formula  symmetry  case  method  minimum Er–O interatomic distance in charge state 0 [Å]  Er dopant offset from the lattice site at q = 0 [Å]
HfZrO4  Cmmm  Er_Hf defect  r2SCAN meta-GGA  2.16  0.11